Compound, Symmetry, Method, Shear modulus [GPa], Young's modulus [GPa]
Tb2FeSi2, C2/m, r2SCAN+rVV10, 66, 161
Hf₂ScSb, "Cmcm, No. 63", r²SCAN, 50, 128
M'-TaTmO₄, -, r2SCAN+rVV10, 81, 209
Zr₅Ga₂N₃, "R3̄m, No. 166", r²SCAN, 107, 266
Ir₃SmB₂, "P6/mmm, No. 191", r²SCAN, 126, 324
InTiZrN, "P3̄m1, No. 164", r²SCAN, 94, 232
Sn₃Au₈Sr₂Ba, "C2/m, No. 12", r²SCAN, 19, 51
Pt4SeS3, P-4m2, r²SCAN, 32, 90
Li2V2Si2O9, Pbcn, r2SCAN+U, 64, 161
BaSb₂Se₄, "P2₁/c, No. 14", r²SCAN, 13, 33
AgC₆N₅H₄, "P1̄, No. 2", r2SCAN+rVV10, 8, 22
InCdAgS₃, "Cc, No. 9", r2SCAN+rVV10, 14, 39
YZr2Ga, Cmcm, r2SCAN+rVV10, 33, 87
ScTlF₆, "R3̄, No. 148", r2SCAN+rVV10, 20, 48
NiNbGe, "Pnma, No. 62", GGA-PBEsol, 81, 214
PbCu2SiS4, P3221, GGA-PBEsol, 28, 73
Co₅Fe₄, "I4/mmm, No. 139", r2SCAN+rVV10, 125, 312
AuAl, Pnma, r²SCAN, 28, 78
Ni₇Si, "Fm3̄m, No. 225", r²SCAN, 105, 272
PdFe₄, "Fmmm, No. 69", r²SCAN, 50, 137
In₂Nb₅, "I4/mmm, No. 139", r2SCAN+rVV10, 65, 170
Ag₁₆Cu₈RuO₃₂P₇, "P1, No. 1", r²SCAN, 21, 57
CoBa₂O₄, "I4/mmm, No. 139", r²SCAN, 45, 115
Nb₂Se, "C2/m, No. 12", r2SCAN+rVV10, 62, 162